When SrRhCu2 [#160] is calculated with r2SCAN meta-GGA, the average volume of strontium atoms by Bader partitioning is 20.7 Å³, the average volume of rhodium atoms by Bader partitioning is 24.4 Å³ and the average volume of copper atoms by Bader partitioning is 18.0 Å³.
We ran r²SCAN+rVV10 on TlIrO3 [#148] and found that its average volume of thallium atoms by Bader partitioning is 26.3 Å³, its average volume of iridium atoms by Bader partitioning is 11.9 Å³ and its average volume of oxygen atoms by Bader partitioning is 12.8 Å³.
When La2IrInC [#123] is calculated with r2SCAN meta-GGA, the average volume of lanthanum atoms by Bader partitioning is 22.9 Å³, the average volume of iridium atoms by Bader partitioning is 26.6 Å³, the average volume of indium atoms by Bader partitioning is 32.6 Å³ and the average volume of carbon atoms by Bader partitioning is 12.4 Å³.
When MnFe4Al3 [#123] is calculated with r2SCAN meta-GGA, the average volume of manganese atoms by Bader partitioning is 12.4 Å³, the average volume of iron atoms by Bader partitioning is 15.5 Å³ and the average volume of aluminum atoms by Bader partitioning is 9.4 Å³.
We ran r2SCAN meta-GGA on La2PrNdO4Se3 [Amm2] and found that its average volume of lanthanum atoms by Bader partitioning is 19.6 Å³, its average volume of praseodymium atoms by Bader partitioning is 19.6 Å³, its average volume of neodymium atoms by Bader partitioning is 17.5 Å³, its average volume of oxygen atoms by Bader partitioning is 14.5 Å³ and its average volume of selenium atoms by Bader partitioning is 31.4 Å³.
When ZrIrPdIn [#216] is calculated with r2SCAN meta-GGA, the average volume of zirconium atoms by Bader partitioning is 12.8 Å³, the average volume of iridium atoms by Bader partitioning is 23.0 Å³, the average volume of palladium atoms by Bader partitioning is 18.4 Å³ and the average volume of indium atoms by Bader partitioning is 15.8 Å³.
We ran r2SCAN meta-GGA on YAuSi3 [#10] and found that its average volume of yttrium atoms by Bader partitioning is 15.4 Å³, its average volume of gold atoms by Bader partitioning is 24.7 Å³ and its average volume of silicon atoms by Bader partitioning is 17.8 Å³.
We ran r2SCAN meta-GGA on WMoRuRh [#47] and found that its average volume of tungsten atoms by Bader partitioning is 14.2 Å³, its average volume of molybdenum atoms by Bader partitioning is 13.3 Å³, its average volume of ruthenium atoms by Bader partitioning is 15.4 Å³ and its average volume of rhodium atoms by Bader partitioning is 15.5 Å³.
We ran r²SCAN+rVV10 on La3BiPO [#11] and found that its average volume of lanthanum atoms by Bader partitioning is 25.5 Å³, its average volume of bismuth atoms by Bader partitioning is 52.5 Å³, its average volume of phosphorus atoms by Bader partitioning is 34.9 Å³ and its average volume of oxygen atoms by Bader partitioning is 14.1 Å³.
When Au3SbTe [#160] is calculated with r²SCAN+rVV10, the average volume of gold atoms by Bader partitioning is 27.7 Å³, the average volume of antimony atoms by Bader partitioning is 24.7 Å³ and the average volume of tellurium atoms by Bader partitioning is 29.2 Å³.
We ran r2SCAN meta-GGA on Sr4AgGa [C2/c] and found that its average volume of strontium atoms by Bader partitioning is 29.5 Å³, its average volume of silver atoms by Bader partitioning is 51.6 Å³ and its average volume of gallium atoms by Bader partitioning is 65.0 Å³.
We ran r2SCAN meta-GGA on CuCo3Sn2S8 [Imm2] and found that its average volume of copper atoms by Bader partitioning is 14.3 Å³, its average volume of cobalt atoms by Bader partitioning is 11.1 Å³, its average volume of tin atoms by Bader partitioning is 14.2 Å³ and its average volume of sulfur atoms by Bader partitioning is 21.6 Å³.
When Sc2MgAl5 [#38] is calculated with r2SCAN meta-GGA, the average volume of scandium atoms by Bader partitioning is 12.4 Å³, the average volume of magnesium atoms by Bader partitioning is 6.3 Å³ and the average volume of aluminum atoms by Bader partitioning is 22.4 Å³.
We ran r²SCAN+rVV10 on BeAsBr [#63] and found that its average volume of beryllium atoms by Bader partitioning is 2.4 Å³, its average volume of arsenic atoms by Bader partitioning is 27.3 Å³ and its average volume of bromine atoms by Bader partitioning is 35.7 Å³.
When AgW2O2F9 [P2/c] is calculated with r²SCAN+rVV10, the average volume of silver atoms by Bader partitioning is 18.9 Å³, the average volume of tungsten atoms by Bader partitioning is 8.7 Å³, the average volume of oxygen atoms by Bader partitioning is 15.4 Å³ and the average volume of fluorine atoms by Bader partitioning is 13.1 Å³.
We ran r2SCAN meta-GGA on Mg2CoGe2 [#12] and found that its average volume of magnesium atoms by Bader partitioning is 6.4 Å³, its average volume of cobalt atoms by Bader partitioning is 17.0 Å³ and its average volume of germanium atoms by Bader partitioning is 26.9 Å³.